Simulation summary

[PBEsol] LaAg2Zn (space group R-3m), neutral antisite Ag on the Zn sublattice (AgZn), 32-atom cell: DOS near E_F (about ±0.4 eV) = 0.653 states/eV per atom
[HSE06] Hf2Co6B (space group P4/mmm) (remark: doubtful: the cells may be in different spin or electronic states, so their differences needn't come from the stated change): DOS near E_F (about ±0.4 eV) = 0.211 states/eV per atom, degree of spin polarisation around E_F = -18.59 %, maximum site-projected spin moment = 1.442 Bohr magnetons
[rVV10] TaMoS3Se (space group P3m1): DOS near E_F (about ±0.4 eV) = 0.371 states/eV per atom
[r2SCAN] UB2C (space group R-3m): DOS near E_F (about ±0.4 eV) = 0.598 states/eV per atom, degree of spin polarisation around E_F = 46.24 %, maximum site-projected spin moment = 1.952 Bohr magnetons
[optB88-vdW] Pd4Si (space group Fdd2), Ge-on-Si substitution (GeSi), 25% Ge: DOS near E_F (about ±0.4 eV) = 0.483 states/eV per atom
[HSE06] Ta2WSe2Te4 (space group P3m1), Br substituting for Se (site 1 of 2), 1 in 8 (remark: doubtful: the cells may differ in a second way, such as a distortion that only some of them made, so their differences needn't come from the stated change): DOS near E_F (about ±0.4 eV) = 0.463 states/eV per atom
[optB88-vdW] BaSrNiSbO6 (space group F-43m): DOS near E_F (about ±0.4 eV) = 0.469 states/eV per atom
[r2SCAN+SOC] ScAg5 (space group P4/mmm), Zn substituting for Ag (next to 9 Ag and 1 Sc), 1 in 20: DOS near E_F (about ±0.4 eV) = 0.410 states/eV per atom
[rev-vdW-DF2] BaMg5Al2 (space group Immm), Sr-on-Ba substitution (SrBa), 12.5% Sr: DOS near E_F (about ±0.4 eV) = 0.432 states/eV per atom
[r2SCAN+rVV10] Sn5Te7 (space group P-3m1): DOS near E_F (about ±0.4 eV) = 0.475 states/eV per atom
[HSEsol] MgMnP (space group P4/nmm), Pb-on-Mg substitution (PbMg), 1 in 8: DOS near E_F (about ±0.4 eV) = 0.194 states/eV per atom, degree of spin polarisation around E_F = -82.40 %, total magnetization of the cell = 32 Bohr magnetons, maximum site-projected spin moment = 3.959 Bohr magnetons
[N12] CsCl-type cobalt monosilicide: DOS near E_F (about ±0.4 eV) = 0.718 states/eV per atom, degree of spin polarisation around E_F = -35.26 %, maximum site-projected spin moment = 0.480 Bohr magnetons
[LDA] ScNiSn (space group F-43m): DOS near E_F (about ±0.4 eV) = 0.969 states/eV per atom
[BEEF-vdW] FeIr2Rh (space group Pmm2), neutral Ir vacancy defect (VIr) (next to 4 Fe, 6 Ir and 2 Rh), 32-atom cell (remark: not the ground state): DOS near E_F (about ±0.4 eV) = 1.162 states/eV per atom, degree of spin polarisation around E_F = -5.39 %, total magnetization of the cell = 21.19 Bohr magnetons, maximum site-projected spin moment = 2.686 Bohr magnetons
[MS-B86bl] Ta2CN (space group P-6m2), P-on-C substitution (PC), 1 in 8: DOS near E_F (about ±0.4 eV) = 0.470 states/eV per atom
[HSE06] B2 PdIn, Fe-on-Pd substitution (FePd), 12.5% Fe: DOS near E_F (about ±0.4 eV) = 0.291 states/eV per atom, degree of spin polarisation around E_F = -6.55 %, maximum site-projected spin moment = 2.922 Bohr magnetons
[AM05] UAsTe (space group P4/nmm), neutral U vacancy, 24-atom cell: DOS near E_F (about ±0.4 eV) = 1.977 states/eV per atom, degree of spin polarisation around E_F = 79.31 %, total magnetization of the cell = 13.5 Bohr magnetons, maximum site-projected spin moment = 1.974 Bohr magnetons
[HSE06] HfZr5N6 (space group P-6m2): DOS near E_F (about ±0.4 eV) = 0.196 states/eV per atom
[HSE06] TaSi3C4 (space group Amm2), neutral Si vacancy defect (VSi) (site 1 of 2), 32-atom cell (remark: doubtful: the average over energy may be far from the value at the Fermi level itself, and can even change the other way): DOS near E_F (about ±0.4 eV) = 0.039 states/eV per atom
[SG4] TiNi9Si2 (space group P4/mmm): DOS near E_F (about ±0.4 eV) = 0.614 states/eV per atom
[HSE06] TaW7 (space group R-3m), neutral W vacancy (site 3 of 3), 32-atom cell: DOS near E_F (about ±0.4 eV) = 0.374 states/eV per atom
[r2SCAN-L] GeBiTe3 (space group P21/m), Si-on-Bi substitution (SiBi), 25% Si: DOS near E_F (about ±0.4 eV) = 0.499 states/eV per atom
[HSE06] YGa5Al (space group P4/mmm), Ca substituting for Y, 25% Ca: DOS near E_F (about ±0.4 eV) = 0.321 states/eV per atom
[mTASK] WC-type molybdenum mononitride, Sb-on-Mo substitution (SbMo), 12.5% Sb: DOS near E_F (about ±0.4 eV) = 0.438 states/eV per atom